Simulation summary

CHC(O)CHCCHC(a) → CCHCCHCO(a) + CH(a) on the ruthenium (0001) surface by r²SCAN+rVV10//rev-vdW-DF2 (remark: the same calculation in rev-vdW-DF2 missed its lab check) => activation energy from the adsorbed reactant 0.38 eV
cleavage of NH* to H* + N* on Rh(111) predosed to a coverage of 7.9 NH/nm², slab cell with a surface area of 1.01 nm² by r²SCAN+rVV10//rev-vdW-DF2 (remark: the same calculation in rev-vdW-DF2 missed its lab check on clean surfaces' barriers; the layer rearranges into a higher form than its reference, and a lower one may exist; the slab's lower magnetic state isn't used) => activation energy from the adsorbed reactant 1.23 eV, reverse barrier referenced to the products adsorbed separately 0.99 eV, coverage-induced shift of the transition-state energy from its clean-surface value, both relative to the gas phase 1.45 eV
the reaction CH3CH2CH2* → CH3CHCH2* + H* on Si-terminated IrSi(011) (axes b < a < c) by RPBE//rev-vdW-DF2 => activation energy from the adsorbed reactant 1.16 eV
H-transfer step from adsorbed CH3NH2 to the Mo(321) surface, CH3NH2* → CH2NH2* + H* by r²SCAN+rVV10//rev-vdW-DF2 (remark: the same calculation in rev-vdW-DF2 missed its lab check) => activation energy from the adsorbed reactant 0.63 eV, transition-state energy relative to the gas-phase reactant -0.86 eV
CH3C(C)C* dissociation into CH3CC* and C* on Ir(111) by optB88-vdW//rev-vdW-DF2 (remark: the same calculation in rev-vdW-DF2 missed its lab check) => activation energy from the adsorbed reactant 1.10 eV
SiH3Cl* → SiH3* + Cl* on the Ni/Si-terminated NiSi(010) surface (lattice parameters b < a < c) by rev-vdW-DF2 (remark: this method missed its lab check) => activation energy from the adsorbed reactant 0.23 eV, transition-state energy relative to the gas-phase reactant -0.73 eV
dissociation of adsorbed Al(C2H5)Cl2 into adsorbed Al(C2H5)Cl and Cl on the Al/Co-terminated CoAl(110) surface by optB88-vdW//rev-vdW-DF2 (remark: the same calculation in rev-vdW-DF2 missed its lab check; the saddle is mainly another motion than the bond's breaking) => activation energy from the adsorbed reactant 0.02 eV, transition-state energy relative to the gas-phase reactant -1.86 eV
Al(C2H5)3Cl* dissociation into Al(C2H5)2Cl* and C2H5* on the Al/Rh-terminated RhAl(110) surface by optB88-vdW//rev-vdW-DF2 (remark: the same calculation in rev-vdW-DF2 missed its lab check) => activation energy from the adsorbed reactant 0.17 eV
reaction AlH2(CH3CH(CH3)O)* → AlH2* + CH3CH(CH3)O* on Al-terminated γ-TiAl(110) by rev-vdW-DF2 (remark: this method missed its lab check) => activation energy from the adsorbed reactant 0.52 eV, transition-state energy relative to the gas-phase reactant -1.85 eV
SiI3OH* dissociation to SiI3* + OH* on Si-terminated MoSi2(112) (tetragonal phase) by optB88-vdW//rev-vdW-DF2 (remark: the same calculation in rev-vdW-DF2 missed its lab check; only an estimate, as no saddle converged; further bonds break past the saddle) => activation energy from the adsorbed reactant 0.05 eV, transition-state energy relative to the gas-phase reactant -0.88 eV
SiClCH3* → CH3* + SiCl* on TiSi(210) (Si-term., b < c < a) by rev-vdW-DF2 (remark: this method missed its lab check) => activation energy from the adsorbed reactant 1.24 eV
Ta(NH)F2* dissociation into TaF2* + NH* on the nitrogen-terminated (10-11) surface of ε-TaN by r²SCAN+rVV10//rev-vdW-DF2 (remark: the same calculation in rev-vdW-DF2 missed its lab check; the saddle has no imaginary mode on a rigid slab) => activation energy from the adsorbed reactant 0.75 eV
reaction ZrCpCl2* → ZrCl2* + (Cp)* on Si-terminated ZrSi2(021) (axes c < a < b) by RPBE//rev-vdW-DF2 (remark: close to its periodic image, so may depend on the cell's size; the barrier may be too low, as DFT didn't follow the whole path; a much lower path may exist) => activation energy from the adsorbed reactant 1.86 eV
Br atom transfer from adsorbed SiBrI3 to the Si-terminated TaSi2(10-12) surface, leaving SiI3* by RPBE//rev-vdW-DF2 (remark: further bonds break past the saddle; the reactant is unbound in this method, so this means little) => activation energy from the adsorbed reactant 0.07 eV
dissociation of adsorbed IrCl(CO) into adsorbed Ir(CO) and Cl on the Al/Ir-terminated IrAl(110) surface by r²SCAN+rVV10//rev-vdW-DF2 (remark: the same calculation in rev-vdW-DF2 missed its lab check) => activation energy from the adsorbed reactant 0.61 eV
the reaction cyclo[CH(SiCl)CHCHCHCH]* → cyclo[CH(Si)CHCHCHCH]* + Cl* on Si-terminated C49-TiSi2(021) (axes a < c < b) by RPBE//rev-vdW-DF2 => activation energy from the adsorbed reactant 0.73 eV